Calculated properties

N4O2Ti9 (C2/m) by DFT-r2SCAN -> formation energy per atom -1.85 eV per atom
As4CdGa2Sn (I-42m) by HSE06+D3 -> formation energy per atom -0.26 eV per atom
ZnInAsTe (Pmn21) by DFT-r2SCAN -> formation energy per atom -0.47 eV per atom
CdIn2P4Sn (I-42m) by DFT-r2SCAN -> formation energy per atom -0.28 eV per atom
InRb3S3 (C2/m) by DFT-HSE06 -> formation energy per atom -1.17 eV per atom
Ba2ZnS3 (Pnma) by r²SCAN+rVV10 -> formation energy per atom -1.98 eV per atom
HfNTiZn (Cmcm) by DFT-r2SCAN -> formation energy per atom -1.19 eV per atom
Ru6Sc5V (Cmmm) by DFT-r2SCAN -> formation energy per atom -0.56 eV per atom
CaAlTaO5 (C2/c) by DFT-HSE06 -> formation energy per atom -3.16 eV per atom
CNSmTh (R3m) by DFT-r2SCAN -> formation energy per atom -1.06 eV per atom
CaCu2Si2 (I4/mmm) by DFT-r2SCAN -> formation energy per atom -0.43 eV per atom
PSZr2 (R3m) by DFT-r2SCAN -> formation energy per atom -1.61 eV per atom